BaHfSb2O8 in C2/m, monoclinic, constrained to the BaHfAs2O8 lattice; evGW@r2SCAN; calculated direct gap Eg,dir: 5.309 eV
RbCd2BO3Br2 in R32; PBEsol0; calculated direct gap Eg,dir: 5.312 eV
InAl3PSb3 in R3m, rhombohedral; AM05; calculated direct gap Eg,dir: 0.280 eV
Ca2SnGeP4 in I-4, tetragonal; SCAN; calculated direct gap Eg,dir: 1.870 eV